[r2SCAN] (101̄1) Cu4 Pt1 surface in R3̄m, thickness t = 6.8 Å: calculated Eg = 0.00 eV